First-principles data

formula, space group, case, method, remark, E_f [eV]
CaPtPdAl2, P4/nmm, "neutral vacant Al site (5-fold site), supercell size: 30 atoms, reference: pure elements", DFT-PBEsol, -, 1.9
SrIrRhO6, P312, "neutral H at an interstitial site, supercell size: 27 atoms, reference: pure elements", SevenNet-0 (machine-learned potential), -, -1.2
ordered In0.125Ga0.875As, Pm, "neutral H at an interstitial site, supercell size: 32 atoms, reference: pure elements", optPBE-vdW, doubtful: it includes the strain energy of another functional's geometry, 1.8
In2Al4P5As, P3m1, "neutral As-on-P antisite (site 4 of 5), supercell size: 48 atoms, reference: pure elements", r2SCAN+D3(BJ), -, 0.1
ordered In0.25Ga0.75Sb, R3m, "neutral In-on-Ga antisite (site 6 of 6), supercell size: 48 atoms, reference: pure elements", DFT-r2SCAN, -, 0.0
Sr2TiPd3As4, P-4m2, "neutral Ti-on-Pd antisite (5-fold site), 40-atom cell, from the pure elements", r2SCAN+rVV10, -, 0.7
TaIr2Cu, I4/mmm, "neutral Ta-on-Cu antisite, supercell size: 32 atoms, reference: pure elements", DFT-HSE06, doubtful: it includes the strain energy of another functional's geometry, -1.3
Zr3Pt2AuAl3, P31m, "neutral vacant Au site, supercell size: 54 atoms, reference: pure elements", optB88-vdW, doubtful: it includes the strain energy of another functional's geometry, 2.4